Within SevenNet-0 (machine-learned potential), Ge3Sn (No. 160) is found to have a heat of formation of 0.04 eV per atom.